Calculated properties

a cubic ZrO2 (111) slab model (space group P-43m, 5 cation layers, no substrate) (at -1.5% biaxial strain, bare, held to its symmetry) was studied in one-shot HSE06 on r2SCAN+rVV10 orbitals and geometries (remark: not checked against measurements), where its bulk energy difference ΔE (equally strained parent crystal minus unstrained monoclinic P21/c) equals 135.5 meV per cation. a free-standing (110) film of 6 cation layers cut from tetragonal (P42/nmc) HfO2 (indexed on a 3.6 × 3.6 × 5.2 Å cell, at -3% biaxial strain, bare) was studied in LDA on r2SCAN+rVV10 geometries (remark: not checked against measurements), where its bulk energy difference ΔE (equally strained parent crystal minus unstrained monoclinic P21/c) equals 150.7 meV per cation. a polar o-phase (Pca21) Hf0.5Zr0.5O2 (001) film with 6 layers of metal ions and vacuum on both sides (polar axis c, Hf and Zr in alternate planes, at +3% biaxial strain, with 1 × (OH⁻ added on the positive face and H⁺ added on the negative face) per 28 Å² cell) was studied in r2SCAN+rVV10 (remark: not checked against measurements), where its bulk energy difference ΔE (equally strained parent crystal minus unstrained monoclinic P21/c) equals 120.3 meV per cation.